With PBE0-D3(BJ)//ωB97X-D3(BJ), we obtain for the gas-phase ion-pair formation e⁻ + Al(OMe)2 → Al(OMe)⁺ + OCH3⁻ + e⁻ (remark: not checked against measurements) a thermochemical threshold at 0 K of 9.93 eV. With PBEsol ΔSCF on r2SCAN+rVV10 geometries, we obtain for a Cl atom (bonded to Hf; one of 4 alike) of intact adsorbed HfCl4 on dried amorphous SiO2 surface with strained, exposed Si and a free OH density of 1.4 nm⁻² (coverage = 0.69/nm2) (remark: not checked against measurements; one small patch, and a learned potential made the glass; the surface is metastable, as it has a lower form; at best metastable, as a reacted form is lower) a Cl 2p3/2 XPS chemical shift referenced to the Cl atom bonded to Hf in the free HfCl4 molecule of -1.17 eV. With ωB97M-V/SMD//B3LYP-D4, we obtain for Al-N scission by HO2⁻(aq) (no O-O scission in the anion, AlN modeled as the cluster Al(OH)2(H2O)-NHAl(OH)2(H2O)) (3 additional explicit H₂O, etchant at 1 mol L⁻¹, path starting with binding of the new group at the metal center) (remark: this method missed its lab check; includes the metal's uptake of water; the metal may hold too few waters; forms with a further bridge, which can be much lower, were left out) a Gibbs energy change ΔG for forming the prereaction complex from the separated reactants at 25 °C of -57.7 kJ/mol, a ΔG‡(TS1) relative to separated reactants (Al–O formation + 2 H transfers, 25 °C) of -2.2 kJ/mol, a free energy at 25 °C of the intermediate with the bond unbroken and a new non-aqua ligand on the metal centre, relative to the isolated reactants of -48.0 kJ/mol, a Gibbs energy of the Al–N cleavage transition state (TS2) at 25 °C measured from the reactants at infinite separation of 7.6 kJ/mol and a Gibbs energy ΔG of the post-reactive complex relative to the reactants at infinite separation (25 °C) of -79.9 kJ/mol. Calculations on the reaction O-H* + Ru(tmm)(CO)3 → O-Ru(CO)3(tmm·H)* (Ru(tmm)(CO)3 = tricarbonyl(trimethylenemethane)ruthenium) at a full inhibitor layer of butanethiol (bound by BuSH + OH* → C4H9S* + H2O; 2.7 per nm²), less one molecule per cell, on a-TiO2 with a surface OH coverage of 4.1 per nm² (surface cell area 1.46 nm²) with rev-vdW-DF2//r2SCAN+rVV10 (remark: not checked against measurements; one patch of a glass that a learned potential made) yield a transition-state energy relative to the separated reactants of 0.54 eV, an activation energy E_a referenced to the adsorbed state of 1.07 eV, a ΔE‡ shift of the TS level by the inhibitor (inhibited − uninhibited, best site on each) of 0.19 eV and an E(adsorbed products) − E(separated reactants) of -0.70 eV. With RPBE, we obtain for P substituting for Al at the Σ5 (310)[001] symmetric tilt grain boundary in RhAl with the CsCl structure (one impurity atom per 0.84 nm²) (remark: not checked against measurements) a Rice-Wang change in cleavage work per impurity atom (negative when embrittling), impurity left in place on cleavage of -0.62 eV. Calculations on tricarbonyl(trimethylenemethane)ruthenium adsorbed on a full inhibitor layer of butanal (bound by butanal → C4H7O* + ½ H2; 3.8 per nm²) on bare Ru(0001) (1.57 nm² cell) with transition-state theory on rev-vdW-DF2//r2SCAN+rVV10 (remark: not checked against measurements; with estimated vibrations) yield a log10 of the rate coefficient for molecular desorption in s⁻¹ at 150 °C of 12.7. With DD-PBE0 on HSE06 geometries, we obtain for interstitial manganese (Mn_i) in silicon (charge 0, spin 3/2, about C3v symmetry, nucleus: Si with 4 Si at 2.34 to 2.42 Å and 1 Mn at 2.43 Å, 2.43 Å from the atom with the most spin, mean of 3 alike) a site spin magnetisation (Voronoi-cell integration) of 0.049 electrons. Calculations on the gas-phase reaction GeCl3(OiPr) → GeCl3 + OiPr with CCSD(T)//PBE0-D3(BJ) (remark: not checked against measurements) yield a bond-breaking enthalpy at 298 K of 380.6 kJ/mol.